Calculated properties

crystal; space group; theory; result
La7Rh5; C2/m; r2SCAN meta-GGA; "London penetration depth without defects in r2SCAN, with any correction for spin-orbit coupling 88 nm; coherence length without defects in r2SCAN, with any correction for spin-orbit coupling 399 nm; product of λ and the phonons' mean square energy 38.8 meV²; logarithmic mean energy of the phonons that couple in r2SCAN, with any correction for spin-orbit coupling 6.4 meV"
Y2Rh3In5; Cmc21; r2SCAN meta-GGA; "London penetration depth without defects in r2SCAN, with any correction for spin-orbit coupling 80 nm; coherence length without defects in r2SCAN, with any correction for spin-orbit coupling 432 nm; product of λ and the phonons' mean square energy 74.6 meV²; logarithmic mean energy of the phonons that couple in r2SCAN, with any correction for spin-orbit coupling 9.4 meV"
Sc₆AsSe₅; No. 12; r2SCAN meta-GGA; "London penetration depth without defects in r2SCAN, with any correction for spin-orbit coupling 63 nm; coherence length without defects in r2SCAN, with any correction for spin-orbit coupling 1257 nm; product of λ and the phonons' mean square energy in r2SCAN, with any correction for spin-orbit coupling 156 meV²; logarithmic mean energy of the phonons that couple in r2SCAN, with any correction for spin-orbit coupling 17.5 meV; depairing current density without defects 2.05 MA/cm²"
CaNiGe₂; No. 63; r2SCAN meta-GGA; "London penetration depth without defects in r2SCAN, with any correction for spin-orbit coupling 48 nm; coherence length without defects in r2SCAN, with any correction for spin-orbit coupling 1356 nm; product of λ and the phonons' mean square energy in r2SCAN, with any correction for spin-orbit coupling 128 meV²; logarithmic mean energy of the phonons that couple in r2SCAN, with any correction for spin-orbit coupling 14.1 meV"